Computed values

[TiCl2(H2O)4]²⁺(aq), octahedral, singlet by B3LYP-D4/C-PCM with 12 explicit outer waters -> average first-shell Ti–Cl distance 2.260 Å, ⟨r(Ti–OH2)⟩ 2.026 Å, n_HB donated to outer-shell waters 7, no. of H-bonds accepted from outer H₂O 1